| Formula | Symmetry | Case | Functional | Calculated widest gap near the Fermi level [eV] | Calculated gap between filled and empty levels [eV] |
|---|---|---|---|---|---|
| Hf2ZrTiO8 | Pm | neutral O vacancy (next to 1 Hf, 3 O and 2 Ti), 24-atom cell | DFT-PBEsol | 3.076 | 0.396 |